Computed values

InAgLaCa [#216] | r²SCAN | imaginary dielectric function ε2 (interband only) at 0.5 eV 33 | imaginary dielectric function ε2 (interband only) at 0.75 eV 28 | imaginary dielectric function ε2 (interband only) at 1 eV 23 | imaginary dielectric function ε2 (interband only) at 1.25 eV 17 | imaginary dielectric function ε2 (interband only) at 1.5 eV 15 | imaginary dielectric function ε2 (interband only) at 2 eV 20